formula	symmetry	system	method	remark	result
Nb3TiC2Ge2	P3m1	(11-20) surface, 4.7 Å film	DFT (r2SCAN)	-	density of states within about 0.2 eV of the Fermi level 0.401 states/eV per atom
Au$_{2}$Nb	P6/mmm, no. 191	-	HISS	-	density of states within about 0.2 eV of the Fermi level 0.215 states/eV per atom; mean Fermi velocity 8.224 10⁵ m/s
(100)-oriented AlAs$_{2}$Ga surface	Imm2, no. 44	5.6 Å film	DFT (r2SCAN)	-	density of states within about 0.2 eV of the Fermi level 0.380 states/eV per atom
AgBa$_{4}$Ca	P4/mmm, no. 123	-	hybrid DFT (HSE06)	-	density of states within about 0.2 eV of the Fermi level 1.032 states/eV per atom
Cr$_{5}$Mn	-	(100)-oriented film, about 13 Å thick ({100} on the underlying cubic axes), with Mo for the outermost Cr	DFT (LDA)	-	density of states within about 0.2 eV of the Fermi level 0.944 states/eV per atom
Mn2Pt5Zn	-	(100) film, about 8 Å thick ({110} on the underlying cubic axes), with V for the outermost Mn	hybrid DFT (HSE06)	-	density of states within about 0.2 eV of the Fermi level 0.361 states/eV per atom; spin polarisation near the Fermi level -14.64 %; largest spin moment on one atom 4.325 μB
(10-10)-oriented Ga$_{3}$In$_{2}$NiY$_{3}$ surface	P-62m, no. 189	18.4 Å film	HISS	-	density of states within about 0.2 eV of the Fermi level 0.349 states/eV per atom
(110)-oriented RhRuZr$_{4}$ surface	P4/mmm, no. 123	9.3 Å film	DFT (LDA)	-	density of states within about 0.2 eV of the Fermi level 0.982 states/eV per atom
(100)-oriented AuV$_{8}$ surface	I4/mmm, no. 139	17.7 Å film	DFT (PBEsol)	doubtful: a missing or small moment may come from starting with too little spin, or none	density of states within about 0.2 eV of the Fermi level 1.197 states/eV per atom
In$_{2}$Ir	-	(110)-oriented film, about 9 Å thick	WC	doubtful	density of states within about 0.2 eV of the Fermi level 0.468 states/eV per atom
(100)-oriented Ga$_{3}$LaNi surface	I-4m2, no. 119	4.2 Å film	DFT (PBEsol)	-	density of states within about 0.2 eV of the Fermi level 0.616 states/eV per atom
(100)-oriented Au$_{3}$Pd$_{4}$Sn surface	I4/mmm, no. 139	4.2 Å film	DFT (PBEsol)	doubtful	density of states within about 0.2 eV of the Fermi level 0.565 states/eV per atom